First-principles data

According to GGA-PBEsol, NaCl-type aluminum antimonide has a density of states within about 0.2 eV of the Fermi level of 0.567 states/eV per atom, a mean Fermi velocity of 8.942 10⁵ m/s and an energy relative to the zinc blende structure of 146.2 meV/atom.
At the r²SCAN level, V2Nb3Ta2C7 (R3m) (-3% [0001] uniaxial strain) shows a lattice constant a of 3.143 Å, a lattice constant c of 51.30 Å, a density of 9.383 g/cm³, a mean distance to the nearest neighbour of 2.170 Å, a shortest distance from Nb to its first shell of neighbours of 2.188 Å and a longest distance from Nb to its first shell of neighbours of 2.245 Å.